Computed values

GaBaSiH [P3m1, no. 156]
functional: r²SCAN+rVV10
formation energy from the elements: -0.55 eV per atom

Ga27As26Se [F-43m, no. 216]
functional: r2SCAN
D_calc: 5.24 g/cm³
energy relative to the most stable decomposition products: 21 meV per atom
cohesive energy per atom: 3.29 eV per atom
DOS(EF): 0.09 per eV per atom

Zr2ON2 [C2/m, no. 12], titanium-on-zirconium substitution
functional: the study of a defect (r²SCAN, against HSE06's band edges)
formation energy of the defect with the Fermi level at mid-gap, under growth conditions that favour it: 0.45 eV

zinc blende ZnS, (110) slab
functional: r2SCAN
surface formation energy: 0.55 J m⁻²